Calculated properties

With PBEsol on r2SCAN geometries, we obtain for vanadium substituting for Sc in ScAl in Pm3̄m, No. 221 (remark: not checked against measurements) a defect formation energy of dissolved V, chemical potentials fixed by bulk V and bulk Sc of 1.54 eV.
With r²SCAN, we obtain for interstitial Ir in amorphous GeO₂ (charge +2, Fermi level at mid-gap, mean over cells' lowest sites) (remark: not checked against measurements; a learned potential made the glass) a solution energy relative to bulk Ir of 3.64 eV and an insertion energy relative to an isolated Ir atom of -3.47 eV.
Calculations on Y_Cu in Cu in Fm3̄m, No. 225 with optB86b-vdW on r2SCAN geometries (remark: not checked against measurements) yield a solution energy of Y relative to bulk Y of 0.57 eV.
With PBEsol on r2SCAN geometries, we obtain for molybdenum interstitial in hydrogenated silicon nitride glass (SiN:H), 20 at.% hydrogen (charge +1, Fermi level at mid-gap, mean over cells' lowest sites) (remark: not checked against measurements; the glass is a bond-switching model) a solution energy relative to bulk Mo of 2.94 eV and an insertion energy relative to an isolated Mo atom of -4.17 eV.
Calculations on Ru_N in Ta₄N₅ in I4/m, No. 87 (the lowest of the inequivalent sites) with RPBE on r2SCAN geometries (remark: not checked against measurements) yield a defect formation energy of dissolved Ru, chemical potentials set by bulk Ru and N₂ of 3.50 eV.
Calculations on Li_Ta in TaN in P6̄2m, No. 189 (the lowest of the inequivalent sites) with r²SCAN (remark: not checked against measurements; may not be converged with the cell's size) yield a defect formation energy of dissolved Li, chemical potentials fixed by bulk Li and bulk Ta of 0.64 eV.
Calculations on fluorine trapped by the vanadium vacancy in V₂N in P3̄1m, No. 162 (F next to 3 V and 1 N, including the vacancy's formation, F taken from HF with release of H2, removed V referred to the pure element) with r²SCAN (remark: not checked against measurements) yield an energy of solution ΔE_sol (ZPE not included) of 2.93 eV and a ZPE-corrected solution energy of 2.87 eV.
Calculations on the V_Al–N complex in Ti₂AlC in P6₃/mmc, No. 194 (N next to 2 Al and 2 Ti, including the vacancy's formation, N taken from N2 gas, removed Al referred to the pure element) with PBEsol on rescaled r2SCAN geometries (remark: not checked against measurements) yield an energy of solution ΔE_sol (ZPE not included) of 1.49 eV and a solution energy with zero-point vibrational energy (ZPVE) evaluated at the r2SCAN level of 1.49 eV.